DFT results

HSE run on CaSrCl4 (Cmmm, #65) finished: calculated band gap = 6.6 eV
HSE12s run on RbFrSe2S2 (C2/m, #12) finished: density of states within about 0.4 eV of the Fermi level = 0.296 states/eV per atom
MACE-MPA-0+D3(BJ) (machine-learned potential) run on InScY2N4 (Pmm2, #25), [001] axis strained uniaxially by -3.6% finished: volume = 13 Å³ per atom
r²SCAN run on palmierite-type Ba3P2O8, strained +2.25% in shear between [1-100] and [11-20] finished: lowest optical phonon at the zone centre (negative if imaginary) = 64.00 cm⁻¹, mean electronic relative permittivity = 3.111, long-wavelength refractive index (mean over directions) = 1.764 [measured: unstrained Ba3P2O8 (R-3m): refractive index = 1.645 (at 589 nm, greatest principal value)]
HSE run on OsO2 (Pa-3) finished: density of states within about 0.4 eV of the Fermi level = 0.280 states/eV per atom
PBEsol0 run on tricalcium aluminate (Ca3Al2O6) (I4/mmm, #139), pressure: 6 GPa finished: calculated smallest direct gap = 5.063 eV
r²SCAN run on AlRuY (P-6m2, #187) finished: formation energy = -0.5 eV per atom
GGA-PBEsol run on boron subarsenide (B6As) finished: formation energy = -0.2 eV per atom
GGA-PBEsol run on brownmillerite-type In2Sr2O5, [001] axis strained uniaxially by +2% (remark: doubtful) finished: static dielectric constant = 14
GGA-PBEsol run on Co3KCs2Se6 (C2/m, #12) finished: bulk modulus = 59 GPa
r²SCAN run on TiMn2CdO6 (R3, #146) finished: mean electron effective mass = 3.55 electron masses
PET-OMat-S (machine-learned potential) run on RuIr3 (Pm-3m, #221) finished: volume = 14 Å³ per atom
GW (G0W0@r2SCAN) run on SnSi3 (Pmmn) finished: calculated smallest direct gap = 0.986 eV
MACE-MPA-0 (machine-learned potential) run on LiAgGa2S4 (I-4) finished: bulk modulus = 50 GPa
r²SCAN run on K3RbSe2 (P-4m2, #115) (remark: without LO-TO splitting) finished: highest zone-center phonon frequency = 142 cm⁻¹
GGA-PBEsol run on Ga3Ni2CoZr3 (P-62m, #189) finished: bulk modulus = 157 GPa